- MgZnS2 (space group P3m1), at 8 GPa: PBEsol+D3(BJ) V/N 18.5 Å^3/atom
- orthorhombic BaCu2GeSe4 (space group I222), biaxially strained by +1.5% in the (001) plane: DFT-HSE06 V/N 26.8 Å^3/atom